Calculated properties

With MACE-MPA-0 (machine-learned potential), we obtain for Sc4TiN4P (Cm) (remark: without LO-TO splitting) a highest-frequency Γ mode without LO–TO splitting of 492 1/cm.
Calculations on Sn2SSe (R-3m) (on the lattice of Pb2SSe) with PET-OMat-S (machine-learned potential) (remark: without LO-TO splitting) yield a highest-frequency Γ mode without LO–TO splitting of 157 1/cm.
Calculations on rock-salt HfN (-1% uniaxial strain along [001]) with PBE (remark: without LO-TO splitting) yield a highest-frequency Γ mode without LO–TO splitting of 516 1/cm.
With PBE, we obtain for CdZn3O4 (Amm2) (remark: without LO-TO splitting) a highest-frequency Γ mode without LO–TO splitting of 513 1/cm.
Calculations on CdPbSeTe (R3m) with PET-OMAD-S (machine-learned potential) (remark: without LO-TO splitting) yield a highest-frequency Γ mode without LO–TO splitting of 169 1/cm.
With PBEsol, we obtain for MgIn3 (Pm-3m) (remark: without LO-TO splitting) a highest-frequency Γ mode without LO–TO splitting of 165 1/cm.
Calculations on CrRu4NbN6 (P-3m1) with PET-OMat-S (machine-learned potential) (remark: without LO-TO splitting) yield a highest-frequency Γ mode without LO–TO splitting of 584 1/cm.
With BLYP, we obtain for SrZrN2 (R-3m) (-1.6% biaxial strain in the (0001) plane) (remark: without LO-TO splitting) a highest-frequency Γ mode without LO–TO splitting of 585 1/cm.
Calculations on Sn2HfGeAs4 (Cm) with PET-OMAD-S (machine-learned potential) (remark: without LO-TO splitting) yield a highest-frequency Γ mode without LO–TO splitting of 273 1/cm.
With PBE, we obtain for LiMg6GaO8 (P4/mmm) (-2% uniaxial strain along [110]) (remark: without LO-TO splitting) a highest-frequency Γ mode without LO–TO splitting of 634 1/cm.
Calculations on Ga3AlAsSb3 (P3m1) with MACE-MPA-0 (machine-learned potential) (remark: without LO-TO splitting) yield a highest-frequency Γ mode without LO–TO splitting of 294 1/cm.
With PET-OMat-S (machine-learned potential), we obtain for Ga3PAsSb (Imm2) (remark: without LO-TO splitting) a highest-frequency Γ mode without LO–TO splitting of 315 1/cm.